Calculated properties

We ran scalar-relativistic r2SCAN on an isolated pair of neutral V and Br atoms (lowest electronic state found, the interaction energy over the bare nuclei's repulsion) (remark: not checked against measurements; r2SCAN's free V atom has a configuration that isn't the lowest in CCSD(T)) and found that its screening function Φ(R = 1.5 Å) is 0.00149, its screening function Φ(R = 1.6 Å) is 0.000838, its screening function Φ(R = 1.8 Å) is -2.4e-05 and its screening function Φ(R = 2 Å) is -0.000491. When an isolated neutral Be–Ba atom pair (lowest electronic state found, the interaction energy over the bare nuclei's repulsion) is calculated with scalar-relativistic r2SCAN (remark: not checked against measurements), the screening function Φ(R = 1.5 Å) is 0.00432, the screening function Φ(R = 1.6 Å) is 0.00326, the screening function Φ(R = 1.8 Å) is 0.00187, the screening function Φ(R = 2 Å) is 0.000949, the screening function Φ(R = 2.2 Å) is 0.000337 and the screening function Φ(R = 2.4 Å) is -2.43e-05. We ran scalar-relativistic r2SCAN on an isolated neutral Ca–V atom pair (lowest electronic state found, the interaction energy over the bare nuclei's repulsion) (remark: not checked against measurements; r2SCAN's free V atom has a configuration that isn't the lowest in CCSD(T)) and found that its screening function Φ(R = 2.4 Å) is -0.000256. When an isolated neutral Ar–Sb atom pair (lowest electronic state found, the interaction energy over the bare nuclei's repulsion) is calculated with scalar-relativistic r2SCAN (remark: not checked against measurements), the screening function Φ(R = 0.25 Å) is 0.181, the screening function Φ(R = 0.3 Å) is 0.145, the screening function Φ(R = 0.35 Å) is 0.114, the screening function Φ(R = 0.4 Å) is 0.0915, the screening function Φ(R = 0.45 Å) is 0.0749 and the screening function Φ(R = 0.5 Å) is 0.0624. We ran scalar-relativistic r2SCAN on an isolated neutral Mn–Ge atom pair (lowest electronic state found, the interaction energy over the bare nuclei's repulsion) (remark: not checked against measurements) and found that its screening function Φ(R = 1.2 Å) is 0.00404, its screening function Φ(R = 1.3 Å) is 0.00276, its screening function Φ(R = 1.4 Å) is 0.00184, its screening function Φ(R = 1.5 Å) is 0.00117, its screening function Φ(R = 1.6 Å) is 0.000675 and its screening function Φ(R = 1.8 Å) is 5.5e-05. When an isolated neutral Cr–Ba atom pair (lowest electronic state found, the interaction energy over the bare nuclei's repulsion) is calculated with scalar-relativistic r2SCAN (remark: not checked against measurements), the screening function Φ(R = 0.7 Å) is 0.0233, the screening function Φ(R = 0.8 Å) is 0.0166, the screening function Φ(R = 0.9 Å) is 0.0118, the screening function Φ(R = 1 Å) is 0.00817, the screening function Φ(R = 1.1 Å) is 0.00580 and the screening function Φ(R = 1.2 Å) is 0.00416. We ran scalar-relativistic r2SCAN on an isolated neutral P–V atom pair (lowest electronic state found, the interaction energy over the bare nuclei's repulsion) (remark: not checked against measurements) and found that its screening function Φ(R = 0.15 Å) is 0.356, its screening function Φ(R = 0.2 Å) is 0.272, its screening function Φ(R = 0.25 Å) is 0.217, its screening function Φ(R = 0.3 Å) is 0.175, its screening function Φ(R = 0.35 Å) is 0.139 and its screening function Φ(R = 0.4 Å) is 0.111. When an isolated pair of neutral Y and Hg atoms (lowest electronic state found, the interaction energy over the bare nuclei's repulsion) is calculated with scalar-relativistic r2SCAN (remark: not checked against measurements), the screening function Φ(R = 0.8 Å) is 0.0124, the screening function Φ(R = 0.9 Å) is 0.00853, the screening function Φ(R = 1 Å) is 0.00592, the screening function Φ(R = 1.1 Å) is 0.00418, the screening function Φ(R = 1.2 Å) is 0.00299 and the screening function Φ(R = 1.3 Å) is 0.00216. We ran scalar-relativistic r2SCAN on an isolated neutral In–Lu atom pair (lowest electronic state found, the interaction energy over the bare nuclei's repulsion) (remark: not checked against measurements) and found that its screening function Φ(R = 0.4 Å) is 0.0622, its screening function Φ(R = 0.45 Å) is 0.0482, its screening function Φ(R = 0.5 Å) is 0.0377, its screening function Φ(R = 0.6 Å) is 0.0243, its screening function Φ(R = 0.7 Å) is 0.0162 and its screening function Φ(R = 0.8 Å) is 0.0108. When an isolated neutral Te–W atom pair (lowest electronic state found, the interaction energy over the bare nuclei's repulsion) is calculated with scalar-relativistic r2SCAN (remark: not checked against measurements; lacks spin-orbit coupling, which matters here), the screening function Φ(R = 1.1 Å) is 0.00387, the screening function Φ(R = 1.2 Å) is 0.00277, the screening function Φ(R = 1.3 Å) is 0.00200, the screening function Φ(R = 1.4 Å) is 0.00143, the screening function Φ(R = 1.5 Å) is 0.00101 and the screening function Φ(R = 1.6 Å) is 0.000673. When an isolated neutral C–Br atom pair (lowest electronic state found, the interaction energy over the bare nuclei's repulsion) is calculated with scalar-relativistic r2SCAN (remark: not checked against measurements), the screening function Φ(R = 0.125 Å) is 0.411, the screening function Φ(R = 0.15 Å) is 0.355, the screening function Φ(R = 0.2 Å) is 0.271, the screening function Φ(R = 0.25 Å) is 0.216, the screening function Φ(R = 0.3 Å) is 0.178 and the screening function Φ(R = 0.35 Å) is 0.144. We ran scalar-relativistic r2SCAN on an isolated neutral Ba–La atom pair (lowest electronic state found, the interaction energy over the bare nuclei's repulsion) (remark: not checked against measurements; r2SCAN's free La atom has a configuration that isn't the lowest in CCSD(T)) and found that its screening function Φ(R = 1.2 Å) is 0.00433, its screening function Φ(R = 1.3 Å) is 0.00336, its screening function Φ(R = 1.4 Å) is 0.00259, its screening function Φ(R = 1.5 Å) is 0.00196, its screening function Φ(R = 1.6 Å) is 0.00146 and its screening function Φ(R = 1.8 Å) is 0.000772. We ran scalar-relativistic r2SCAN on an isolated neutral Li–Mo atom pair (lowest electronic state found, the interaction energy over the bare nuclei's repulsion) (remark: not checked against measurements) and found that its screening function Φ(R = 0.35 Å) is 0.153, its screening function Φ(R = 0.4 Å) is 0.124, its screening function Φ(R = 0.45 Å) is 0.101, its screening function Φ(R = 0.5 Å) is 0.0832, its screening function Φ(R = 0.6 Å) is 0.0575 and its screening function Φ(R = 0.7 Å) is 0.0410. We ran scalar-relativistic r2SCAN on an isolated neutral H–La atom pair (lowest electronic state found, the interaction energy over the bare nuclei's repulsion) (remark: not checked against measurements; r2SCAN's free La atom has a configuration that isn't the lowest in CCSD(T)) and found that its screening function Φ(R = 0.45 Å) is 0.104, its screening function Φ(R = 0.5 Å) is 0.0884, its screening function Φ(R = 0.6 Å) is 0.0644, its screening function Φ(R = 0.7 Å) is 0.0464, its screening function Φ(R = 0.8 Å) is 0.0329 and its screening function Φ(R = 0.9 Å) is 0.0230. When an isolated neutral Na–S atom pair (lowest electronic state found, the interaction energy over the bare nuclei's repulsion) is calculated with scalar-relativistic r2SCAN (remark: not checked against measurements), the screening function Φ(R = 0.4 Å) is 0.134, the screening function Φ(R = 0.45 Å) is 0.116, the screening function Φ(R = 0.5 Å) is 0.0992, the screening function Φ(R = 0.6 Å) is 0.0671, the screening function Φ(R = 0.7 Å) is 0.0453 and the screening function Φ(R = 0.8 Å) is 0.0313. When an isolated neutral P–Pd atom pair (lowest electronic state found, the interaction energy over the bare nuclei's repulsion) is calculated with scalar-relativistic r2SCAN (remark: not checked against measurements), the screening function Φ(R = 0.25 Å) is 0.188, the screening function Φ(R = 0.3 Å) is 0.149, the screening function Φ(R = 0.35 Å) is 0.121, the screening function Φ(R = 0.4 Å) is 0.0977, the screening function Φ(R = 0.45 Å) is 0.0785 and the screening function Φ(R = 0.5 Å) is 0.0640. We ran scalar-relativistic r2SCAN on an isolated neutral F–La atom pair (lowest electronic state found, the interaction energy over the bare nuclei's repulsion) (remark: not checked against measurements; the basis may hold a barely bound electron too tightly) and found that its screening function Φ(R = 0.35 Å) is 0.120. We ran scalar-relativistic r2SCAN on an isolated neutral K–Ge atom pair (lowest electronic state found, the interaction energy over the bare nuclei's repulsion) (remark: not checked against measurements) and found that its screening function Φ(R = 1.1 Å) is 0.00879, its screening function Φ(R = 1.2 Å) is 0.00642, its screening function Φ(R = 1.3 Å) is 0.00467, its screening function Φ(R = 1.4 Å) is 0.00341, its screening function Φ(R = 1.5 Å) is 0.00250 and its screening function Φ(R = 1.6 Å) is 0.00184. We ran scalar-relativistic r2SCAN on an isolated pair of neutral He and Hf atoms (lowest electronic state found, the interaction energy over the bare nuclei's repulsion) (remark: not checked against measurements) and found that its screening function Φ(R = 0.1 Å) is 0.432, its screening function Φ(R = 0.125 Å) is 0.370, its screening function Φ(R = 0.15 Å) is 0.318, its screening function Φ(R = 0.2 Å) is 0.236, its screening function Φ(R = 0.25 Å) is 0.178 and its screening function Φ(R = 0.3 Å) is 0.139. When an isolated pair of neutral As and Hg atoms (lowest electronic state found, the interaction energy over the bare nuclei's repulsion) is calculated with scalar-relativistic r2SCAN (remark: not checked against measurements), the screening function Φ(R = 0.35 Å) is 0.0836, the screening function Φ(R = 0.4 Å) is 0.0658, the screening function Φ(R = 0.45 Å) is 0.0523, the screening function Φ(R = 0.5 Å) is 0.0415, the screening function Φ(R = 0.6 Å) is 0.0263 and the screening function Φ(R = 0.7 Å) is 0.0175. When an isolated neutral Ni–Sb atom pair (lowest electronic state found, the interaction energy over the bare nuclei's repulsion) is calculated with scalar-relativistic r2SCAN (remark: not checked against measurements), the screening function Φ(R = 0.7 Å) is 0.0225, the screening function Φ(R = 0.8 Å) is 0.0157, the screening function Φ(R = 0.9 Å) is 0.0111, the screening function Φ(R = 1 Å) is 0.00770, the screening function Φ(R = 1.1 Å) is 0.00524 and the screening function Φ(R = 1.2 Å) is 0.00354. We ran scalar-relativistic r2SCAN on an isolated pair of neutral Cr and Os atoms (lowest electronic state found, the interaction energy over the bare nuclei's repulsion) (remark: not checked against measurements) and found that its screening function Φ(R = 0.7 Å) is 0.0183, its screening function Φ(R = 0.8 Å) is 0.0117 and its screening function Φ(R = 0.9 Å) is 0.00755. We ran scalar-relativistic r2SCAN on an isolated pair of neutral Li and Os atoms (lowest electronic state found, the interaction energy over the bare nuclei's repulsion) (remark: not checked against measurements) and found that its screening function Φ(R = 0.125 Å) is 0.361, its screening function Φ(R = 0.15 Å) is 0.308, its screening function Φ(R = 0.2 Å) is 0.227, its screening function Φ(R = 0.25 Å) is 0.172, its screening function Φ(R = 0.3 Å) is 0.135 and its screening function Φ(R = 0.35 Å) is 0.108. When an isolated neutral Cu–Mo atom pair (lowest electronic state found, the interaction energy over the bare nuclei's repulsion) is calculated with scalar-relativistic r2SCAN (remark: not checked against measurements), the screening function Φ(R = 0.7 Å) is 0.0223, the screening function Φ(R = 0.8 Å) is 0.0146, the screening function Φ(R = 0.9 Å) is 0.00985, the screening function Φ(R = 1 Å) is 0.00675, the screening function Φ(R = 1.1 Å) is 0.00464 and the screening function Φ(R = 1.2 Å) is 0.00318.